DFT results

amorphous calcium-lanthanum-titanium (50 at.% Ca, 30 at.% La and 20 at.% Ti) / DFT-r2SCAN (remark: a learned potential made the glass) / gravimetric density: 3.263 g/cm^3 / average coordination number Z: 12.1 / average bond length d_avg: 3.689 Å / formation energy per atom (E_form): 0.189 eV/atom